Q: What does r2SCAN give for ZnRhF6 in R-3?
A: The largest spin moment on one atom is 0.741 μB.

Q: What does HSE06 give for post-perovskite Fe2O3 ((010) plane strained biaxially by +2.4%)?
A: The largest spin moment on one atom is 4.225 μB.
Experimentally, unstrained Fe2O3 (α, R-3c) has an ordered moment of 4.9 μB (for Fe).

Q: What does r2SCAN give for Cd6MnTe7 in R3m?
A: The largest spin moment on one atom is 4.446 μB.

Q: What does LDA+U give for CrNiF6 in R-3 (-3% biaxial strain in the (0001) plane)?
A: The largest spin moment on one atom is 1.921 μB.